Simulation summary

r²SCAN predicts that Mg2CdS3 (space group Fdd2) has a mean on-site force constant Φ_ii of Mg of 112 N/m, a mean on-site force constant Φ_ii of Cd of 97 N/m and a mean on-site force constant Φ_ii of S of 127 N/m.
r2SCAN+rVV10 gives CuGeO3 (space group C2/m) a mean on-site force constant Φ_ii of Cu of 207 N/m, a mean on-site force constant Φ_ii of Ge of 554 N/m and a mean on-site force constant Φ_ii of O of 271 N/m.
r²SCAN predicts that C1 Cd1 F1 K1 O3 (space group P6̄c2) has a mean on-site force constant Φ_ii of K of 37 N/m, a mean on-site force constant Φ_ii of Cd of 156 N/m, a mean on-site force constant Φ_ii of C of 894 N/m, a mean on-site force constant Φ_ii of O of 389 N/m and a mean on-site force constant Φ_ii of F of 67 N/m.
r2SCAN+U predicts that Ca1 Cs4 F12 Ni3 (space group R3̄m) has a mean on-site force constant Φ_ii of Cs of 44 N/m, a mean on-site force constant Φ_ii of Ca of 149 N/m, a mean on-site force constant Φ_ii of Ni of 231 N/m and a mean on-site force constant Φ_ii of F of 87 N/m.
r²SCAN gives modderite (cobalt arsenide) a mean on-site force constant Φ_ii of Co of 146 N/m and a mean on-site force constant Φ_ii of As of 184 N/m.
r²SCAN gives I1 O6 Rb1 Sn1 (space group P6₃22) a mean on-site force constant Φ_ii of Rb of 36 N/m, a mean on-site force constant Φ_ii of Sn of 432 N/m, a mean on-site force constant Φ_ii of I of 863 N/m and a mean on-site force constant Φ_ii of O of 236 N/m.
r²SCAN predicts that Cl1 F1 Yb1 (space group P4/nmm) has a mean on-site force constant Φ_ii of Yb of 103 N/m, a mean on-site force constant Φ_ii of Cl of 66 N/m and a mean on-site force constant Φ_ii of F of 91 N/m.
r²SCAN gives Nb2O5 (space group P212121) a mean on-site force constant Φ_ii of Nb of 547 N/m and a mean on-site force constant Φ_ii of O of 232 N/m.
r2SCAN+U predicts that F6 Mn1 Mo1 (space group P1̄) has a mean on-site force constant Φ_ii of Mn of 162 N/m, a mean on-site force constant Φ_ii of Mo of 588 N/m and a mean on-site force constant Φ_ii of F of 129 N/m.
r2SCAN+U predicts that double perovskite Ca₂MnWO₆ has a mean on-site force constant Φ_ii of Ca of 123 N/m, a mean on-site force constant Φ_ii of Mn of 142 N/m, a mean on-site force constant Φ_ii of W of 611 N/m and a mean on-site force constant Φ_ii of O of 200 N/m.
r²SCAN gives Al2 Ge1 La6 S14 (space group P3) a mean on-site force constant Φ_ii of La of 117 N/m, a mean on-site force constant Φ_ii of Al of 159 N/m, a mean on-site force constant Φ_ii of Ge of 270 N/m and a mean on-site force constant Φ_ii of S of 115 N/m.
r²SCAN predicts that Li5AlO4 (space group Pmmn) has a mean on-site force constant Φ_ii of Li of 87 N/m, a mean on-site force constant Φ_ii of Al of 489 N/m and a mean on-site force constant Φ_ii of O of 215 N/m.
r²SCAN predicts that Hf1 Rh2 Sb2 Zr1 (space group R3m) has a mean on-site force constant Φ_ii of Hf of 189 N/m, a mean on-site force constant Φ_ii of Zr of 188 N/m, a mean on-site force constant Φ_ii of Rh of 185 N/m and a mean on-site force constant Φ_ii of Sb of 181 N/m.
r²SCAN gives Cu2HgSnS4 (space group Pmn21) a mean on-site force constant Φ_ii of Cu of 58 N/m, a mean on-site force constant Φ_ii of Hg of 65 N/m, a mean on-site force constant Φ_ii of Sn of 200 N/m and a mean on-site force constant Φ_ii of S of 131 N/m.
r2SCAN+U gives V2WO6 (space group P42/mnm) a mean on-site force constant Φ_ii of V of 286 N/m, a mean on-site force constant Φ_ii of W of 482 N/m and a mean on-site force constant Φ_ii of O of 218 N/m.
r²SCAN predicts that zirconium dodecaboride (space group Fm3̄m) has a mean on-site force constant Φ_ii of Zr of 102 N/m and a mean on-site force constant Φ_ii of B of 338 N/m.
r²SCAN predicts that Cr3 In1 S8 Zn2 (space group R3̄m) has a mean on-site force constant Φ_ii of Zn of 96 N/m, a mean on-site force constant Φ_ii of In of 156 N/m, a mean on-site force constant Φ_ii of Cr of 188 N/m and a mean on-site force constant Φ_ii of S of 149 N/m.
r²SCAN predicts that Rb3Ta(O2)4 (space group I-42m) has a mean on-site force constant Φ_ii of Rb of 41 N/m, a mean on-site force constant Φ_ii of Ta of 722 N/m and a mean on-site force constant Φ_ii of O of 220 N/m.
r2SCAN+rVV10 gives Ba6TeS5 (space group C2/m) a mean on-site force constant Φ_ii of Ba of 70 N/m, a mean on-site force constant Φ_ii of Te of 78 N/m and a mean on-site force constant Φ_ii of S of 57 N/m.
r²SCAN predicts that Ag1 Bi1 In4 S8 (space group R3m) has a mean on-site force constant Φ_ii of Ag of 47 N/m, a mean on-site force constant Φ_ii of Bi of 132 N/m, a mean on-site force constant Φ_ii of In of 114 N/m and a mean on-site force constant Φ_ii of S of 109 N/m.
r²SCAN predicts that Ba4 O10 Pd1 Ti2 (space group Cmce) has a mean on-site force constant Φ_ii of Ba of 96 N/m, a mean on-site force constant Φ_ii of Pd of 608 N/m, a mean on-site force constant Φ_ii of Ti of 381 N/m and a mean on-site force constant Φ_ii of O of 169 N/m.
r²SCAN predicts that CuAl3Se5 (space group P1) has a mean on-site force constant Φ_ii of Cu of 59 N/m, a mean on-site force constant Φ_ii of Al of 169 N/m and a mean on-site force constant Φ_ii of Se of 142 N/m.
r2SCAN+rVV10 predicts that beta-CsBiS₂ (space group P2₁/c) has a mean on-site force constant Φ_ii of Cs of 27 N/m, a mean on-site force constant Φ_ii of Bi of 138 N/m and a mean on-site force constant Φ_ii of S of 80 N/m.
r²SCAN predicts that magnesium metaphosphate (space group C2/c) has a mean on-site force constant Φ_ii of Mg of 163 N/m, a mean on-site force constant Φ_ii of P of 1059 N/m and a mean on-site force constant Φ_ii of O of 407 N/m.
r²SCAN gives TaSbO5 (space group C2/c) a mean on-site force constant Φ_ii of Ta of 501 N/m, a mean on-site force constant Φ_ii of Sb of 622 N/m and a mean on-site force constant Φ_ii of O of 268 N/m.
r²SCAN predicts that Ni7 Si1 (space group Fm3̄m) has a mean on-site force constant Φ_ii of Ni of 172 N/m and a mean on-site force constant Φ_ii of Si of 123 N/m.
r²SCAN gives Al2 B2 Fe3 (space group Cmmm) a mean on-site force constant Φ_ii of Fe of 207 N/m, a mean on-site force constant Φ_ii of Al of 148 N/m and a mean on-site force constant Φ_ii of B of 258 N/m.
r²SCAN predicts that TiSi (space group Cmcm) has a mean on-site force constant Φ_ii of Ti of 189 N/m and a mean on-site force constant Φ_ii of Si of 212 N/m.
r²SCAN predicts that α-cristobalite BeF2 (space group P41212) has a mean on-site force constant Φ_ii of Be of 303 N/m and a mean on-site force constant Φ_ii of F of 190 N/m.
r²SCAN gives Mg1 Sn1 Sr1 (space group Pnma) a mean on-site force constant Φ_ii of Sr of 56 N/m, a mean on-site force constant Φ_ii of Mg of 57 N/m and a mean on-site force constant Φ_ii of Sn of 75 N/m.
r²SCAN gives In1 O7 Sb1 Y2 (space group Imma) a mean on-site force constant Φ_ii of Y of 179 N/m, a mean on-site force constant Φ_ii of In of 291 N/m, a mean on-site force constant Φ_ii of Sb of 623 N/m and a mean on-site force constant Φ_ii of O of 209 N/m.
r²SCAN predicts that Na6 O6 W1 (space group R3̄) has a mean on-site force constant Φ_ii of Na of 77 N/m, a mean on-site force constant Φ_ii of W of 575 N/m and a mean on-site force constant Φ_ii of O of 187 N/m.